Computed values

Formula & System & Theory & Remark & Segregation energy from an interstitial site in bulk Si (negative if bound) (most stable site) [eV] \\
\hline
interstitial H at the Σ5 (210)[001] symmetric tilt grain boundary in diamond-cubic Si & charge state +1, one solute atom per 0.99 nm² & HSE06 & not checked against measurements; no finite-size charge correction & -0.36 \\